CuNi5Te8 [F-43m] was studied in r²SCAN, where its bare Drude plasma energy equals 3.49 eV, its lowest-energy plasmon equals 17.64 eV, its Q_LSP (−ε′/ε″) at 633 nm equals 0.30, its percentage of solar radiation absorbed by an opaque slab equals 39 %, its T_vis of a 10 nm film equals 33 % and its mean ε2 over 800–2500 nm (interband only, no Drude term) equals 39.

Within r²SCAN, BaNb2O6 (barium metaniobate) [P4/m] is found to have a Ba 5p electron count per atom (filled states) of 5.9, a VBM-referenced center of mass of the occupied Ba 5p partial DOS of -10.83 eV, a Nb 4d electron count per atom (filled states) of 2.5, a VBM-referenced center of mass of the occupied Nb 4d partial DOS of -3.77 eV, an O 2p electron count per atom (filled states) of 4.9 and a VBM-referenced center of mass of the occupied O 2p partial DOS of -2.33 eV.

Within r²SCAN, Sc3ZnC4 [Immm] is found to have an imaginary part of the interband dielectric function at 3 eV of 8.3 and an imaginary part of the interband dielectric function at 5 eV of 9.0.

lanthanum tin antimonide (La2SnSb) [Cmcm] was studied in r2SCAN+rVV10, where its imaginary part of the interband dielectric function at 3 eV equals 13 and its imaginary part of the interband dielectric function at 5 eV equals 9.1.

Within r2SCAN shifted to the HSE06 gap, Ca2(OH)2IBr [Cm] is found to have a principal index of refraction at λ = 589 nm with vibration direction 9° from c of 1.80, a refractive index at 589 nm for light polarized almost perpendicular to the bc plane of 1.83 and an index of refraction along b at a wavelength of 589 nm of 1.83.

double perovskite Sr2CuIrO6 was studied in r2SCAN shifted to the HSE06 gap, where its real part of the refractive index at 589 nm with the electric field perpendicular to c equals 5.02 and its index of refraction along c at a wavelength of 589 nm equals 3.25.

ZrCoZn11 intermetallic [C2/m] was studied in r²SCAN, where its local magnetic moment on Zr equals 0.06 μ_B and its local magnetic moment on Co equals 1.25 μ_B.

Within r²SCAN, Fe2Rh2Pt5 intermetallic [Fmmm] is found to have a shear modulus μ of 97.5 GPa, an E-modulus of 258 GPa, a Poisson's ratio σ of 0.32, a density of 16.5 g/cm³, a bulk modulus (K) of 243 GPa and a universal anisotropy of 0.52.